Simulation summary

With DFT (r2SCAN), we obtain for copper dialuminide (CuAl₂) in I4/mcm an average Bader charge of Cu of -2.06 e and an average Bader charge of Al of 1.03 e.
With r2SCAN-D4/SMD//B3LYP-D4, we obtain for the aqueous cleavage of the Sn-O bond of Sn(OH)3-OIn(OH)2(H2O) (a cluster model of an oxide of In, Ga, Zn or Sn, such as IGZO or ITO) by HCl (pathway with the new ligand coordinating to the metal first, 3 additional explicit waters, preformed etchant complex at 1 mol/L) (remark: this method missed its lab check; the metal has fewer neighbors than in many solids, so may react far more easily than its film; the metal may hold too few waters; ωB97M-V's barriers on metals are below measured ones; forms with a further bridge, which can be much lower, were left out) a largest free energy barrier at 25 °C measured from the reactants or any preceding minimum of 60.7 kJ/mol and a lg(k/s⁻¹) per bond from Eyring theory at 25 °C and c(preassociated etchant) = 1 mol/L of 2.2.
With optB88-vdW//rev-vdW-DF2, we obtain for CH₂CHC(ads) → CHCHC(ads) + H(ads) on CoSi(100) with mixed Co/Si termination (remark: the same calculation in rev-vdW-DF2 missed its lab check; the saddle is mainly another motion than the bond's breaking) an energy barrier for the surface reaction from the adsorbed initial state of 0.91 eV.
Calculations on H2O adsorbed on a full inhibitor layer of ethanol (bound by EtOH → C2H5O* + ½ H2; 6.7 per nm²) on clean TiN(100) surface (1.78 nm² of surface per supercell) with transition-state theory on r2SCAN+rVV10 (remark: this method missed its lab check on layers' densities and losses; the reference surface relaxed to a lower form) yield an Arrhenius activation energy for molecular desorption (250 °C) of 0.99 eV, a base-10 logarithm of the Arrhenius A factor for non-dissociative desorption in s⁻¹ at 250 °C of 17.1, a common logarithm of k_des in s⁻¹ for the molecularly adsorbed species leaving intact at 150 °C of 5.3, a common logarithm of k_des in s⁻¹ for the molecularly adsorbed species leaving intact at 250 °C of 7.6, a common logarithm of k_des in s⁻¹ for the molecularly adsorbed species leaving intact at 350 °C of 9.1 and a common logarithm of k_des in s⁻¹ for the molecularly adsorbed species leaving intact at 450 °C of 10.2.